{"compound": "triclinic Sn2HgBi2", "space_group": "No. 2", "system": "(001) surface plane, 23.0 Å slab", "method": "OFR2", "remark": "doubtful: it includes the strain energy of another functional's geometry", "E_surf [J/m^2]": 0.55}